Q: What does r2SCAN shifted to the HSE06 gap give for Li₂La₃AmSb₂O₁₂ (space group P1, No. 1)?
A: The threshold energy for direct absorption of 1 per micrometer is 3.54 eV, the calculated blueshift of the absorption onset from the bandgap is 0.10 eV, the threshold energy for direct absorption of 10 per micrometer is 7.85 eV, the direct-transition absorption coefficient α(589 nm) is 0.00 per μm and the η_max of an ideal 0.5 μm thick solar cell (direct transitions only) is 0.7 %.

Task: estimate the r2SCAN shifted to the HSE06 gap result for Cs₃NaBe₂H₈ (space group P3̄m1, No. 164).
Answer: threshold energy for direct absorption of 1 per micrometer 5.44 eV, calculated blueshift of the absorption onset from the bandgap 0.13 eV, threshold energy for direct absorption of 10 per micrometer 5.83 eV, direct-transition absorption coefficient α(589 nm) 0.00 per μm and η_max of an ideal 0.5 μm thick solar cell (direct transitions only) 0.0 %